First-principles data

CrSbSe in P2_13, No. 198, neutral Sb on the Se site, 24-site supercell; PBEsol (remark: doubtful: the moment doesn't fit the electron count, so bands are partly filled on this k-mesh); M_tot per cell 24.04 μ_B; largest atomic spin magnetic moment 2.922 μ_B
calcium copper fluoride CaCuF5 in P-1, No. 2, Eu at the Ca position, 1 out of 4; PBEsol (remark: not the ground state; doubtful: the cells may be in different spin or electronic states, so their differences needn't come from the stated change); M_tot per cell 12.24 μ_B
delafossite CuAlO2 in R-3m, No. 166, Fe at the Cu position, 25% Fe-doped; TASK; M_tot per cell 3 μ_B; largest atomic spin magnetic moment 3.117 μ_B
CoAu2AgIn intermetallic in P3m1, No. 156, Al at the Co position, 1 out of 6; PBEsol (remark: doubtful); M_tot per cell 6.118 μ_B
ordered InP0.4Sb0.6 in Cm, No. 8, neutral P vacancy (site 1 of 2), 40-site supercell; PBEsol (remark: doubtful); M_tot per cell 0.379 μ_B; largest atomic spin magnetic moment 0.028 μ_B
zinc-blende LiBr, neutral Li vacancy, 54-site supercell; r2SCAN; M_tot per cell 1 μ_B; largest atomic spin magnetic moment 0.149 μ_B
La5Ru3Al2 in I213, Mn substituting for Ru, 1 in 12; r2SCAN (remark: doubtful); M_tot per cell 0.982 μ_B
X2-Y2SiO5 in C2/c, No. 15, Pb at the Y position (6-fold site), 1 out of 8; PBEsol; M_tot per cell 0.998 μ_B; largest atomic spin magnetic moment 0.261 μ_B
calcium oxide CaO in P6_3/mmc, No. 194, P at the O position, 1 out of 16; TASK; M_tot per cell 1 μ_B; largest atomic spin magnetic moment 0.315 μ_B
cubic perovskite SrSiO3, Au at the Si position, 1 out of 8; LDA; M_tot per cell 0.998 μ_B; largest atomic spin magnetic moment 0.468 μ_B
Ga7AlN6P2 in Pm, neutral Ga vacancy (site 4 of 5), 32-atom cell; TM (remark: doubtful: the moment doesn't fit the electron count, so bands are partly filled on this k-mesh); M_tot per cell 1.146 μ_B; largest atomic spin magnetic moment 0.232 μ_B
cesium sodium manganese hydride Cs2NaMnH6 in P-3m1, No. 164, neutral Na vacancy, 60-site supercell; HISS; M_tot per cell 13 μ_B; largest atomic spin magnetic moment 2.388 μ_B
ordered Ge0.75Si0.25C in P-6m2, No. 187, neutral interstitial Ge, 32-site supercell; rVV10 (remark: doubtful: the moment doesn't fit the electron count, so bands are partly filled on this k-mesh); M_tot per cell 0.625 μ_B; largest atomic spin magnetic moment 0.033 μ_B
GdSF in P4/nmm, No. 129, neutral interstitial F, 24-site supercell; r2SCAN (remark: doubtful: the cell isn't fully relaxed); M_tot per cell 57 μ_B; largest atomic spin magnetic moment 6.993 μ_B
WO3 in Pbcn, Ru substituting for W, 1 in 8; PBEsol (remark: doubtful: the moment doesn't fit the electron count, so bands are partly filled on this k-mesh); M_tot per cell 1.333 μ_B; largest atomic spin magnetic moment 0.518 μ_B
CuGaCl2I2 in P1, No. 1, neutral Ga vacancy, 36-site supercell; PBEsol; M_tot per cell 1 μ_B; largest atomic spin magnetic moment 0.236 μ_B